Q: What does PBE give for Ta2O5 [#139] (under 3 GPa pressure)?
A: The ΔV/V_0 is -2.063 %.

Task: estimate the PBE result for ordered GeS0.5Se0.5 [#166] (under 2 GPa pressure).
Answer: ΔV/V_0 -2.986 %

Task: estimate the PBEsol result for Cu2FCl [#123] (under 8 GPa pressure).
Answer: ΔV/V_0 -7.596 %

Task: estimate the PBE+D3(BJ) result for GaAlB2N4 [#187] (under 2 GPa pressure).
Answer: ΔV/V_0 -5.635 %

Task: estimate the PBE result for Ag2Cu3NiSn2 [R3m] (at 3 GPa).
Answer: ΔV/V_0 -2.817 %

Q: What does PBE give for ordered Cd0.5Zn0.5Te [#160] (under 0.5 GPa pressure)?
A: The ΔV/V_0 is -1.258 %.

Task: estimate the PBE result for chalcopyrite ZnSnAs2 (under 6 GPa pressure).
Answer: ΔV/V_0 -8.734 %

Q: What does PBEsol give for Ni4Ag5Sn3 [P3m1] (at 4.5 GPa)?
A: The ΔV/V_0 is -3.159 %.

Q: What does PBEsol give for Cs2AuSbCl6 [#123] (under 2 GPa pressure)?
A: The ΔV/V_0 is -6.440 %.

Task: estimate the PBE result for LaYSc2O6 [R32] (at 2 GPa).
Answer: ΔV/V_0 -1.318 %

Task: estimate the PBE+D3(BJ) result for trigonal Te (under 4.5 GPa pressure).
Answer: ΔV/V_0 -9.407 %

Q: What does r2SCAN give for Cs4Au6S5 [#157] (under 0.5 GPa pressure)?
A: The ΔV/V_0 is -3.382 %.